{"formula": "KNO2", "sg": "P21/c", "xc": "DD-r²SCANH", "Eg^dir − Eg (DD-r2SCANH) [eV]": 0.07}
{"formula": "ordered Hf0.8Zr0.2N", "sg": "R3m", "xc": "isotropic Eliashberg theory in PBEsol", "superconducting Tc within the isotropic approximation to Eliashberg theory [K]": 10.4}
{"formula": "Ti3Na2O7", "sg": "P2_1/m", "xc": "r²SCANh", "remark": "without LO-TO splitting", "highest phonon wavenumber at q = 0 (without LO–TO splitting) [cm^-1]": 930}
{"formula": "Mn8Ge", "sg": "Fmmm", "xc": "r2SCAN", "modulus of elasticity in shear [GPa]": 36, "E [GPa]": 94}
{"formula": "Zn2Ca", "sg": "Imma", "xc": "r2SCAN", "intrinsic (phonon-limited) resistivity along the easy transport direction at 300 K [μΩ cm]": 18.12}
{"formula": "BeMgSe2", "sg": "I-42d", "xc": "r2SCAN", "total magnetic moment per atom [μB/atom]": 0.00}
{"formula": "Cs2TeO3", "sg": "P321", "xc": "r²SCAN+rVV10", "total magnetic moment per atom [μB/atom]": 0.00}
{"formula": "Cu9Mg2Ca", "sg": "P6_3/mmc", "xc": "r2SCAN", "ratio of the second-largest to the largest principal plasma energy": 0.70, "α_sol (flat surface) [%]": 21, "T_vis (daylight, 10 nm thick film) [%]": 38, "quasi-static Q_LSPR (−ε1/ε2) at 633 nm": 1.58, "R(633 nm) [%]": 77, "polarization contrast in reflectance at 633 nm [points]": 6}